Simulation summary

When one CO2 molecule in As2Se3 (amorphous) (static geometry at the minimum-energy site of one simulation cell, centre 2.37 Å from the closest atom of the guest-free glass, closest contact O···As = 2.97 Å) is calculated with r2SCAN+rVV10 (remark: a learned potential made the glass), the guest harm. vib. freq. (7th highest, glass fixed) is 120 cm-1, the guest harm. vib. freq. (8th highest, glass fixed) is 100 cm-1 and the guest harm. vib. freq. (9th highest, glass fixed) is 70 cm-1.
When one Ne atom in amorphous Sc2O3 (at one cell's lowest site, centred 2.08 Å from the nearest atom of the undisturbed glass, closest contact Ne to O 2.56 Å, at rest) is calculated with r2SCAN+rVV10 (remark: a learned potential made the glass; bonds of the glass change), the harmonic vibrational frequency of the guest's highest mode with the glass atoms frozen is 210 cm-1, the guest harm. vib. freq. (2nd highest, glass fixed) is 140 cm-1 and the harmonic vibrational frequency of the guest's 3rd highest mode with the glass atoms frozen is 120 cm-1.
We ran r2SCAN+rVV10 on one N2 molecule in amorphous ZrSiO4 (at one cell's lowest site, centred 2.61 Å from the nearest atom of the undisturbed glass, closest contact N to O 2.65 Å, at rest) (remark: a learned potential made the glass) and found that its harmonic vibrational frequency of the guest's highest mode with the glass atoms frozen is 2490 cm-1, its guest harm. vib. freq. (2nd highest, glass fixed) is 190 cm-1, its harmonic vibrational frequency of the guest's 3rd highest mode with the glass atoms frozen is 180 cm-1, its guest harm. vib. freq. (4th highest, glass fixed) is 110 cm-1 and its guest harm. vib. freq. (5th highest, glass fixed) is 70 cm-1.
When one Kr atom in Si22C22O33H66 supercell representing low-k OSG (SiCOH) with one terminal methyl per Si (static geometry at the minimum-energy site of one simulation cell, centre 2.09 Å from the closest atom of the guest-free glass, closest contact Kr···H = 2.81 Å) is calculated with r2SCAN+rVV10 (remark: the glass is a bond-switching model), the harmonic vibrational frequency of the guest's highest mode with the glass atoms frozen is 60 cm-1, the guest harm. vib. freq. (2nd highest, glass fixed) is 50 cm-1 and the harmonic vibrational frequency of the guest's 3rd highest mode with the glass atoms frozen is 30 cm-1.
We ran r2SCAN+rVV10 on one He atom in GeO2 (amorphous) (static geometry at the minimum-energy site of one simulation cell, centre 2.9 Å from the closest atom of the guest-free glass, closest contact He···O = 2.93 Å) (remark: a learned potential made the glass) and found that its harmonic vibrational frequency of the guest's highest mode with the glass atoms frozen is 160 cm-1 and its guest harm. vib. freq. (2nd highest, glass fixed) is 80 cm-1.
When one triplet O2 molecule in GeSe2 (amorphous) (at the transition state in the bottleneck of one simulation cell, centered 2.06 Å from the nearest atom of the unperturbed glass, shortest contact O···Se 2.94 Å) is calculated with r2SCAN+rVV10 (remark: a learned potential made the glass; the search can miss sites where the gas takes an electron or reacts), the harmonic vibrational frequency of the guest's highest mode with the glass atoms frozen is 1560 cm-1, the guest harm. vib. freq. (2nd highest, glass fixed) is 180 cm-1, the harmonic vibrational frequency of the guest's 3rd highest mode with the glass atoms frozen is 140 cm-1, the guest harm. vib. freq. (4th highest, glass fixed) is 100 cm-1 and the guest harm. vib. freq. (5th highest, glass fixed) is 90 cm-1.
We ran r2SCAN+rVV10 on one H2O molecule in Na2Si2O5 (amorphous) (static geometry at the minimum-energy site of one simulation cell, centre 0.79 Å from the closest atom of the guest-free glass, closest contact H···O = 1.51 Å) (remark: a learned potential made the glass; bonds of the glass change; for the intact gas, which may also react with the glass) and found that its harmonic vibrational frequency of the guest's highest mode with the glass atoms frozen is 3400 cm-1, its guest harm. vib. freq. (2nd highest, glass fixed) is 2630 cm-1, its harmonic vibrational frequency of the guest's 3rd highest mode with the glass atoms frozen is 1650 cm-1, its guest harm. vib. freq. (4th highest, glass fixed) is 1100 cm-1, its guest harm. vib. freq. (5th highest, glass fixed) is 860 cm-1 and its guest harm. vib. freq. (6th highest, glass fixed) is 760 cm-1.
We ran r2SCAN+rVV10 on one H2O molecule in La2Si2O7 (amorphous) (static geometry at the minimum-energy site of one simulation cell, centre 2.52 Å from the closest atom of the guest-free glass, closest contact H···O = 1.66 Å) (remark: a learned potential made the glass; for the intact gas, which may also react with the glass) and found that its harmonic vibrational frequency of the guest's highest mode with the glass atoms frozen is 3360 cm-1, its guest harm. vib. freq. (2nd highest, glass fixed) is 3190 cm-1, its harmonic vibrational frequency of the guest's 3rd highest mode with the glass atoms frozen is 1660 cm-1, its guest harm. vib. freq. (4th highest, glass fixed) is 820 cm-1, its guest harm. vib. freq. (5th highest, glass fixed) is 750 cm-1 and its guest harm. vib. freq. (6th highest, glass fixed) is 690 cm-1.
When one N2 molecule in LaAlO3 (amorphous) (at the transition state in the bottleneck of one simulation cell, centered 1.47 Å from the nearest atom of the unperturbed glass, shortest contact N···O 2.46 Å) is calculated with r2SCAN+rVV10 (remark: a learned potential made the glass; bonds of the glass change; the gas only turns or shifts at the saddle; one of the path's saddles is unconfirmed, so the barrier may be too low; a lower path may be missing), the harmonic vibrational frequency of the guest's highest mode with the glass atoms frozen is 2340 cm-1, the guest harm. vib. freq. (2nd highest, glass fixed) is 330 cm-1, the harmonic vibrational frequency of the guest's 3rd highest mode with the glass atoms frozen is 310 cm-1, the guest harm. vib. freq. (4th highest, glass fixed) is 220 cm-1 and the guest harm. vib. freq. (5th highest, glass fixed) is 170 cm-1.
We ran r2SCAN+rVV10 on one H2 molecule in GeSe (amorphous) (at the transition state in the bottleneck of one simulation cell, centered 2.11 Å from the nearest atom of the unperturbed glass, shortest contact H···Se 2.54 Å) (remark: a learned potential made the glass) and found that its harmonic vibrational frequency of the guest's highest mode with the glass atoms frozen is 4310 cm-1, its guest harm. vib. freq. (2nd highest, glass fixed) is 680 cm-1, its harmonic vibrational frequency of the guest's 3rd highest mode with the glass atoms frozen is 480 cm-1, its guest harm. vib. freq. (4th highest, glass fixed) is 430 cm-1 and its guest harm. vib. freq. (5th highest, glass fixed) is 290 cm-1.
When one triplet O2 molecule in Ta2O5 (amorphous) (at one cell's bottleneck, in a ring of 6 Ta and 6 O atoms, centred 1.67 Å from the nearest atom of the undisturbed glass, closest contact O to O 2.32 Å, at the transition state) is calculated with r2SCAN+rVV10 (remark: a learned potential made the glass; bonds of the glass change; the search can miss sites where the gas takes an electron or reacts), the harmonic vibrational frequency of the guest's highest mode with the glass atoms frozen is 1450 cm-1, the guest harm. vib. freq. (2nd highest, glass fixed) is 350 cm-1, the harmonic vibrational frequency of the guest's 3rd highest mode with the glass atoms frozen is 280 cm-1, the guest harm. vib. freq. (4th highest, glass fixed) is 260 cm-1 and the guest harm. vib. freq. (5th highest, glass fixed) is 220 cm-1.